Simulation summary

When a thin film exposing the (10-10) face of ZrN (~8 Å thick, outermost Zr replaced by Ta) is calculated with PBE, the workfunction is 3.77 eV. When a neutral vacancy on the Ta sublattice (V_{Ta}) in TiTaAl6 (P4/mmm) (relative to the pure elements, supercell of 32 atoms) is calculated with PBEsol, the defect formation enthalpy ΔH_f is 1.74 eV. When ordered NiGe0.5Si0.5 (Pmn21) is calculated with PET-OMat-S (machine-learned potential), the min. optical phonon freq. at Γ (imag. as negative) is 122.2 cm^-1. We ran LDA on a Te-on-Se substitution (Te_{Se}) in ThOSe (P4/nmm) (1 out of 8) (remark: doubtful: it includes the strain energy of another functional's geometry) and found that its substitutional energy is 1.24 eV.